First-principles data

With PBEsol+DMFT, we obtain for orthorhombic MoW₂Nb (No. 71) a largest persistent d-electron local moment in the paramagnet of 0.060 μ_B, a largest unscreened (instantaneous) d-shell local moment of 1.723 μ_B and a quasiparticle mass renormalization of 1.040. Calculations on orthorhombic CrBaO₄ (No. 63) with PET-MAD-S 1.6 (machine-learned potential) yield a VRH shear modulus G of 13.89 GPa, a polycrystalline Young's modulus (Hill) of 37.78 GPa, a νH of 0.359, a polycrystalline longitudinal sound velocity of 4.018 km s⁻¹, a transverse elastic wave velocity in the polycrystal of 1.882 km s⁻¹ and a Debye temperature (elastic) of 241.3 K. With HSE06, we obtain for monoclinic Al₄GaIn₃Sb₇As (No. 6) a calculated bandgap of 0.68 eV. With r²SCAN+D3(BJ), we obtain for TaW3S8 (Imm2) a unit-cell edge length a of 3.209 Å, a b of 24.56 Å and a cell length c of 5.563 Å. Calculations on neutral antisite Ca on the Ir sublattice (Ca(Ir)) in tetragonal Ir₂CaBaN₂ (No. 115) (24-atom cell, μi = μi(pure element)) with HSE06 (remark: doubtful: it includes the strain energy of another functional's geometry) yield a formation energy of 1.21 eV. Calculations on a neutral Pt vacancy defect (Vac(Pt)) (12-fold site) in tetragonal Pt₅ScP (No. 123) (28-atom host supercell) with PBEsol yield a DOS within ~0.4 eV of EF of 0.246 states/eV per atom. With Stillinger-Weber (force field), we obtain for tetragonal Zn₃Cd₂S₄Se (No. 119) a VRH shear modulus G of 36.15 GPa, a polycrystalline Young's modulus (Hill) of 93.31 GPa, an elastic stiffness coefficient c11 of 129.2 GPa, an elastic stiffness coefficient c12 of 40.50 GPa, an elastic stiffness coefficient c13 of 54.00 GPa and an elastic stiffness coefficient c33 of 113.4 GPa. With mBEEF, we obtain for cubic PdRuLa₂(1 1 0) surface (No. 225) (5.0 Å thick) a calculated bandgap of 0.00 eV. With HSE06, we obtain for monoclinic Ag₇Au₄Sb(1 0 0) surface (No. 12) (13.0 Å thick) a DOS within ~0.2 eV of EF of 0.223 states/eV per atom. Calculations on In3GaAl2As2P4 (Cm) with HSE12s yield a calculated bandgap of 1.97 eV. Calculations on triclinic GaSeS (No. 1) with HSE06 (remark: doubtful: it includes the strain energy of another functional's geometry) yield a formation energy of -0.52 eV per atom. Calculations on a neutral Zr interstitial in ZrVSe4 (P21) (24-atom cell, from the pure elements) with AM05 (remark: doubtful: it includes the strain energy of another functional's geometry) yield a formation energy of -1.69 eV. Calculations on rhombohedral Ni₈LaCa₂Sr (No. 160) with r²SCAN yield a DOS within ~0.4 eV of EF of 0.741 states/eV per atom and a mixing energy relative to Ca₃LaNi₈ and Sr₃LaNi₈ in the R3m structure of 3.983 meV atom⁻¹. Calculations on Hf-site Sc (Sc(Hf)) in tetragonal PtHfSr (No. 129) (1 of 8 replaced) with r²SCAN-L (remark: doubtful: it includes the strain energy of another functional's geometry) yield a substitution energy E_sub of -0.27 eV. Calculations on a neutral O vacancy defect (Vac(O)) (next to 1 Pt and 2 Sn) in a sheet of PtSnO₄ (36-atom host supercell) with HSE06 (remark: doubtful) yield an electron affinity χ of 4.92 eV. Calculations on Zn substituting for Fe in MnFeSi2 (P4/mmm) (1 in 8) with r²SCAN+rVV10 yield a DOS within ~0.4 eV of EF of 0.603 states/eV per atom.